MgZn2(AsO4)2 [P21/c], Zn vacancy
functional: r²SCAN with HSE06 band edges
remark: further charges may be stable
unpaired electrons (charge +2): 0.00
unpaired electrons (charge +1): 1
unpaired electrons (charge 0): 0.00
unpaired electrons (charge -1): 1
unpaired electrons (charge -2): 0.00

Ba4S3 [R-3m]
functional: r²SCAN+rVV10
magnetisation: 0.016 T
spin polarisation at Fermi level: -23 %

Cs6K3AlSb4 [P63/mmc], (10-11) surface, ending in half a plane of K over half a plane of Sb, half a plane of K and Cs, from the bulk band edges
functional: HSE06
ionization potential: 2.64 eV

Ta$_x$Nb$_{1-x}$N (x = 0.5) [P$\bar{6}$m2, No. 187], random solid solution
functional: r2SCAN
formation energy: -1.34 eV per atom

HfGeTe(001) surface [P4/nmm, No. 129], terminated by Te over Hf
functional: r2SCAN
cleavage energy: 7.8 meV/Å²
tensile surface stress averaged over directions: 0.1 N/m

pseudo-scheelite CsReO$_4$(001) surface, terminated by 2 O over Cs, from the bulk band edges
functional: r2SCAN
electron affinity: 2.51 eV

Cu$_2$ZnSnS$_4$ [I$\bar{4}$2m, No. 121], copper on the zinc site, in the growth regime where the defect forms most readily
functional: r²SCAN with HSE06 band edges
remark: further charges may be stable
formation energy with Fermi level in mid gap: 0.19 eV

delafossite CuGaO2 [R-3m], Ga on Cu's site, in the growth that favours it most
functional: r²SCAN with HSE06 band edges
remark: further charges may be stable
formation energy with Fermi level at valence band top (charge +2): 1.21 eV
formation energy with Fermi level at valence band top (charge +1): 1.83 eV
formation energy with Fermi level at valence band top (charge 0): 3.13 eV

MgTa$_2$N$_4$(100) surface [Cmcm, No. 63], terminated by 0.5 N (out of MgTa$_2$N$_4$) over MgTa$_2$N$_{3.5}$ (out of MgTa$_2$N$_4$) and MgTa$_2$N$_4$, from the bulk band edges
functional: HSE06
electron affinity: 5.39 eV

V$_5$Mo$_4$Mn [P4/mmm, No. 123], neutral vanadium-site vacancy, 2g site at (0, 0, 0.4), under V-rich conditions
functional: r2SCAN
formation energy: 3.25 eV

Ag$_2$InGaS$_4$ [I$\bar{4}$, No. 82], chromium-on-gallium substitution
functional: r²SCAN with HSE06 band edges
remark: further charges may be stable
zero phonon line (electron capture at charge +1): 1.02 eV
relaxation energy (electron capture at charge +1): 0.35 eV
mean phonon energy (electron capture at charge +1): 34 meV
lower bound on the Huang Rhys factor (electron capture at charge +1): 10.5
classical barrier to nonradiative capture (electron capture at charge +1): 0.32 eV
emission peak if radiative (electron capture at charge +1): 0.67 eV

ZnPtAsO$_6$(0001) surface [P$\bar{3}$1c, No. 163], terminated by half a plane of Zn over 3 O
functional: r2SCAN
surface energy: 0.53 J/m²

Pd5InP [P4/mmm], (100) surface, ending in half a plane of Pd2In over Pd3P
functional: r2SCAN
outer atoms move out from slab middle (Pd): -0.17 Å
outer atoms move out from slab middle (In): -0.07 Å

FeCo$_2$Al$_3$(001) surface [P4/mmm, No. 123], terminated by Al over Co, Al and Co
functional: r2SCAN
work function: 4.00 eV

Nb$_2$Pd$_3$Se$_8$ [Pbam, No. 55], palladium on the niobium site, in the growth regime where the defect forms most readily
functional: r²SCAN with HSE06 band edges
formation energy with Fermi level at valence band top (charge +1): 1.53 eV
formation energy with Fermi level at valence band top (charge 0): 1.71 eV
formation energy with Fermi level at valence band top (charge -1): 2.44 eV
formation energy with Fermi level at valence band top (charge -2): 3.67 eV
formation energy with Fermi level at valence band top (charge -3): 5.01 eV

HfTiO$_4$(101) surface [I4$_1$/a, No. 88], terminated by O over Hf, from the bulk band edges
functional: r2SCAN
electron affinity: 2.67 eV

Zn0.75Ni0.25O [P63mc], random alloy
functional: r2SCAN
volume: 11.7 Å³ per atom

MgZrN$_2$ [I4$_1$/amd, No. 141], zirconium on the magnesium site, in the growth regime where the defect forms most readily
functional: r²SCAN with HSE06 band edges
remark: further charges may be stable; Its formation energy is below zero at every Fermi level, so either the crystal takes up this defect in bulk, or a competing phase that would limit it isn't listed
formation energy with Fermi level at valence band top (charge +2): -3.51 eV
formation energy with Fermi level at valence band top (charge +1): -1.92 eV
formation energy with Fermi level at valence band top (charge 0): -0.32 eV

Pm2Ni3OsGe4 [P-4m2], neutral Ge vacancy, site 1c at 0.5 0.5 0.5, Ge-rich
functional: r2SCAN
unrelaxed formation energy: 1.92 eV
change of net moment without 4f moments: 0.0 μB

GeIrSe [P2$_1$, No. 4], fluorine-on-selenium substitution, 2a position with (x, y, z) = (0.34, 0.26, 0.94)
functional: r²SCAN with HSE06 band edges
transition level above valence band (+1/0): 0.55 eV
transition level below conduction band (+1/0): 0.80 eV
transition level above valence band (0/-1): 0.66 eV
transition level below conduction band (0/-1): 0.69 eV

CrCl$_3$ [C2/m, No. 12]
functional: r²SCAN+U+rVV10
layer net moment: 3 μB per formula unit
layer thickness between outermost nuclei: 2.68 Å
layer strain when freed: 0.0 %
layer spacing in the crystal: 5.77 Å
shortest contact between layers: 3.62 Å

Ce$_3$AlTiS$_7$(10$\bar{1}$1) surface [P6$_3$, No. 173], terminated by half a plane of S over half a plane of S and Ti, from the bulk band edges
functional: r2SCAN
ionization potential: 4.60 eV

ZnInGaO$_4$ [R3m, No. 160], chromium-on-gallium substitution
functional: r²SCAN with HSE06 band edges
transition level above valence band (+3/+2): 0.26 eV
transition level below conduction band (+3/+2): 2.75 eV
transition level above valence band (+2/+1): 0.82 eV
transition level below conduction band (+2/+1): 2.19 eV
transition level above valence band (+1/0): 1.96 eV
transition level below conduction band (+1/0): 1.05 eV

CuV$_6$O$_{15}$ [P$\bar{1}$, No. 2]
functional: r2SCAN
magnetisation: 0.016 T
spin polarisation at Fermi level: 44 %